* amorphous In-Ga-O with In:Ga = 1:2, Ga atom (with a share of the trapped electrons; neighbours O at 1.84, 1.89 and 1.94 Å; nearest metal In at 2.74 Å; 1.8 Å from the defect) at an O vacancy (charge 0; the missing O was bonded to 2 In and 1 Ga; nearest metals In at 1.8 Å, Ga at 1.8 Å, In at 2.5 Å, Ga at 3.6 Å and Ga at 3.6 Å): r²SCAN (remark: such values missed their lab check; a learned potential made the glass) quadrupole coupling C_Q of ⁷¹Ga -15.4 MHz, field-gradient asymmetry η 0.78
* bare AlN(10-10) surface, ordered monolayer of the carboxylic acid C8H8O2 (R-COOH → RCOO* + H*, R = benzyl, H* on a surface anion), 4.32 molecules per nm², 2 per cell: BEEF-vdW on rev-vdW-DF2 geometries (remark: not checked against measurements) reaction energy per molecule (from the uncoated surface and the gas, negative if favourable) -4.10 eV
* cyclo-C(CH2CH3)CH2CH2CH2CH adsorbed on Ir(100): detailed balance with unit sticking on r²SCAN+rVV10//rev-vdW-DF2 (remark: the same calculation in rev-vdW-DF2 missed its lab check on binding energies) log10 of the desorption rate constant in s⁻¹ (200 °C) -5.0, log10 of the desorption rate constant in s⁻¹ (300 °C) -0.9, log10 of the desorption rate constant in s⁻¹ (400 °C) 1.9
* H-elimination step cyclo[CCCH2CHCCHCH2CH]* → cyclo[CCCHCH2CHCCHCH]* + H* on an Pt(111) slab: optB88-vdW//rev-vdW-DF2 (remark: the same calculation in rev-vdW-DF2 missed its lab check) activation barrier from the adsorbed reactant 1.07 eV
* exchange reaction GaHF2(g) + SiH4(g) → GaH2F(g) + SiH3F(g): transition-state theory with Eckart tunneling on CCSD(T)//ωB97X-D3(BJ) (remark: not checked against measurements; its basis overbinds saddles with such heavy atoms, so the barrier is probably too low) log10 of the rate constant in cm³ molecule⁻¹ s⁻¹ (100 °C, high-pressure limit) -16.8, log10 of the rate constant in cm³ molecule⁻¹ s⁻¹ (200 °C, high-pressure limit) -16.0, log10 of the rate constant in cm³ molecule⁻¹ s⁻¹ (300 °C, high-pressure limit) -15.4, log10 of the rate constant in cm³ molecule⁻¹ s⁻¹ (400 °C, high-pressure limit) -15.0
* hydroxylated (001) surface of monoclinic HfO2 with 7.6 bridging OH groups per nm², band of the Mo-Cl stretch of Cl bonded to Mo (one mode per cell) at the reacting site before the step O-H* + O-MoO2Cl* → (O)2MoO2* + HCl (earlier: MoO2Cl2 binds at O-H and loses Cl as HCl), 1.1 nm² cell: r²SCAN+rVV10 (remark: not checked against measurements; less sure, as it couples to atoms that were held) infrared intensity (per cell, field normal to the surface) 6.6 km/mol
* α-As2Te3 (space group C2/m), Ba on As's site, on the 4i site with 3 Te neighbours at a mean 2.67 Å, in the growth that favours it most, with chemical potentials relative to the elements of -4.29 eV for Ba and 0 eV for As: r²SCAN+rVV10 with HSE06 band edges (remark: a lower state may be missing; not converged with the cell's size; not checked against measurements) formation energy with Fermi level at valence band top (charge +1) 1.39 eV
* Cl-covered GaAs(110) at a coverage of 17.7 Cl atoms/nm², starting from the clean surface, removal of one surface atom as AsCl3(g), 1.35 nm² cell: rev-vdW-DF2//r²SCAN+rVV10 (remark: not checked against measurements; a rebuilt layer, which a real surface needn't reach; an upper bound) removal energy (at the easiest site found, with any ligands taken from the surface) 0.71 eV